Simulation summary

When the Au_Nb defect in B-niobium(V) oxide in C2/c, #15 is calculated with DFT-r2SCAN (remark: the spin is unsure), the Au site-projected magnetic moment inside the PAW augmentation sphere, defect charge +4 is 0.04 Bohr magnetons, the Au site-projected magnetic moment inside the PAW augmentation sphere, defect charge +3 is 0.00 Bohr magnetons and the Au site-projected magnetic moment inside the PAW augmentation sphere, defect charge -3 is 0.52 Bohr magnetons.